Simulation summary

the Ti-W-Al compound TiWAl₄ [I4̄m2] was studied in PBE, where its electronic DOS in a window of about ±0.4 eV centered on the Fermi energy equals 0.615 states/eV per atom. Pb substituting for Ga in GaAlAsSb [Pmm2] (1 in 8) was studied in PBEsol, where its substitutional energy equals 1.2 eV. Within PET-MAD-S 1.6 (machine-learned potential), CsSrBr2Cl [Pm] is found to have a ΔHf of -2.5 eV atom⁻¹. Bi substituting for Mo in TiNb2MoN4 [P-6m2] (1 in 4) was studied in PBE, where its substitutional energy equals 6.3 eV. Within PBEsol, CdCaO2 [P-4m2] is found to have an a-axis length of 3.748 angstrom and a unit-cell parameter c of 4.741 angstrom. A neutral Ge monovacancy (V_Ge) (site 6 of 6) in Ge₃C [P3m1] (supercell of 32 atoms) was studied in r2SCAN, where its electronic DOS in a window of about ±0.4 eV centered on the Fermi energy equals 0.164 states/eV per atom. The (010) surface of Hf-Mo compound HfMo [Cmmm] (12.3 Å thin film) was studied in rev-vdW-DF2 (remark: doubtful: it includes the strain energy of another functional's geometry), where its surface energy σ equals 1.9 J m⁻². The (010) surface of yttrium scandium niobium oxide Y₂ScNbO₇ [Cm] (4.8 Å thin film) was studied in MACE-MPA-0 (machine-learned potential), where its surface energy σ equals 1.3 J m⁻². Within HSE06@PBE, the (11-20) surface of KYS2 [R-3m] (6.1 Å film) is found to have a computed smallest direct gap of 3.048 eV. Within PBEsol, a neutral Sc monovacancy (V_Sc) in yttrium scandium aluminum nitride Y₂Sc₂AlN₅ [R3̄m] (supercell of 30 atoms) (remark: doubtful: the moment doesn't fit the electron count, so bands are partly filled on this k-mesh) is found to have a total spin moment ms of the cell of 1.933 Bohr magnetons and a maximum local spin moment of 0.216 Bohr magnetons. The (100) surface of tungsten molybdenum silicide W₂MoSi₆ [C2/m] (17.6 Å thin film) was studied in rev-vdW-DF2, where its electronic DOS in a window of about ±0.2 eV centered on the Fermi energy equals 0.233 states/eV per atom. Within SCAN, ZrBr3 [P63/mcm] is found to have an electronic DOS in a window of about ±0.4 eV centered on the Fermi energy of 0.225 states/eV per atom. Within GFN1-xTB (tight binding), a Sb substitutional on W (Sb_W) in molybdenum tungsten selenide MoWSe₄ [P3̄m1] (substitution level 1/6) is found to have a computed occupied-unoccupied gap of 0.000 eV. the rubidium gold iodide RbAuI₃ [C2/m] was studied in PBEsol, where its average electron effective mass equals 0.17 m_e. VMoB4 [Pmmm] was studied in r2SCAN, where its electronic DOS in a window of about ±0.4 eV centered on the Fermi energy equals 0.410 states/eV per atom. The (111) surface of VPt3 [Pm-3m] (6.8 Å film) was studied in LDA, where its magnetization M equals 0.2 Bohr magnetons per atom. Within PBEsol, HgZnK₈P₂As₂ [Pm] is found to have an average electron effective mass of 0.26 m_e. Within vdW-DF-cx, the (010) surface of vanadium tantalum molybdenum carbide V₂TaMoC₄ [C2/m] (7.5 Å thin film) is found to have a work function φ of 4.3 eV. Within MACE-MPA-0 (machine-learned potential), the Co-Cu compound Co₃Cu₂ [Immm] is found to have a ΔHf of 0.1 eV atom⁻¹. rutile GeO₂ (110) [P4₂/mnm] (9.4 Å thin film) was studied in r²SCAN+D3(BJ)-ATM, where its surface energy σ equals 1.4 J m⁻². Within LDA, a neutral interstitial C atom (Cᵢ) in Ti-W-Al compound TiWAl₆ [P4/mmm] (supercell of 32 atoms) is found to have an electronic DOS in a window of about ±0.4 eV centered on the Fermi energy of 0.343 states/eV per atom. A neutral Ta monovacancy (V_Ta) in potassium tantalum oxide KTaO₃ [Pm3̄m] (35 atoms per supercell, pure elements as reference) was studied in MACE-MPA-0 (machine-learned potential), where its ΔEf equals 16.9 eV. Within PET-MAD-S 1.6+D3(BJ) (machine-learned potential), a sheet of SnGeS2Se2 [Pm] (3 layers) is found to have a cleavage energy of 0.4 J m⁻². A (010) film of CoTe2 (about 9 Å thick) was studied in PBE, where its magnetization M equals 0.0 Bohr magnetons per atom.